First-principles data

* amorphous In-Ga-Zn oxide (In:Ga:Zn = 4:1:1), O atom (bonded to 2 In and 1 Ga; to 2 In, 1 Ga and 1 Zn without the defect; 2.67 Å from the defect) at an O vacancy holding two H (charge 0; as two H on metals; the missing O was bonded to 2 In, 1 Ga and 1 Zn; nearest metals Ga at 2.0 Å, In at 2.4 Å, Zn at 2.4 Å, In at 2.5 Å and In at 3.2 Å): LAK on r2SCAN geometries (remark: such values missed their lab check; a learned potential made the glass) nuclear quadrupole coupling constant C_Q of ¹⁷O 5.33 MHz
* Ru(0001) with 4.0 Br per nm² on its terrace, etch step *RuBr + *Br → RuBr2(g) (the Ru is an adatom, and takes Br from the terrace), 1.01 nm² cell: RPBE//r2SCAN+rVV10 (remark: not checked against measurements; the open-shell product is less sure) reaction energy with the separated products as the final state 3.64 eV, product desorption energy 3.30 eV, E_des (from the most stable adsorbed form found) 3.47 eV
* F-covered Nb(110) (3.3 F atoms per nm² on the terrace), etch step *NbF2 + *F → NbF3(g) (the Nb is an adatom, and takes F from the terrace), surface unit cell of 1.23 nm²: RPBE//r2SCAN+rVV10 (remark: not checked against measurements; the open-shell product is less sure) overall activation barrier including product desorption (maximum energy increase from any state to a subsequent one) 2.86 eV
* amorphous indium-gallium oxide (1:2 In:Ga), O atom (bonded to 1 In and 2 Ga; 2.60 Å from the defect) at interstitial H (charge +1; as a hydroxyl; nearest metals Ga at 2.4 Å, Ga at 2.5 Å, In at 2.6 Å, In at 2.9 Å and In at 3.1 Å): HSE06 on r2SCAN geometries (remark: such values missed their lab check; a learned potential made the glass) nuclear quadrupole coupling constant C_Q of ¹⁷O 6.36 MHz